{"formula": "wurtzite gallium nitride", "case": "interstitial N, charge +1, spin 1, about Cs symmetry, nucleus: Ga with 4 N at 1.92 to 1.95 Å, 4.56 Å from the atom with the most spin, mean of 2 alike", "xc": "PBEsol on HSE06 geometries", "nuclear quadrupole coupling constant (NQCC) of gallium-69 [MHz]": -6.86, "N↑ − N↓ in the atom's Voronoi cell [electrons]": 0.004}
{"formula": "beta-gallium oxide", "case": "complex formed by a substitutional Si impurity at the Ga site and a Ga vacancy, charge -1, spin 1/2, on the Ga site with 4 O at a mean 1.84 Å and the Ga site with 4 O at a mean 1.84 Å, about Cs symmetry, nucleus: Ga with 6 O at 1.91 to 2.05 Å, 2.05 Å from the atom with the most spin, mean of 2 alike", "xc": "PBEsol on HSE06 geometries", "remark": "this charge is never the stable one", "nuclear quadrupole coupling constant (NQCC) of gallium-69 [MHz]": 10.3, "N↑ − N↓ in the atom's Voronoi cell [electrons]": -0.004}
{"formula": "InGaZnO4 (IGZO)", "sg": "P2/m, #10", "case": "complex formed by a substitutional Sn impurity at the Ga site and a Ga vacancy, Ga and Zn ordered in rows, charge -1, spin 1/2, about C1 symmetry, nucleus: Ga with 5 O at 1.85 to 2.21 Å, 1.88 Å from the atom with the most spin", "xc": "PBEsol on HSE06 geometries", "remark": "this charge is never the stable one", "nuclear quadrupole coupling constant (NQCC) of gallium-69 [MHz]": -12.2, "N↑ − N↓ in the atom's Voronoi cell [electrons]": -0.006}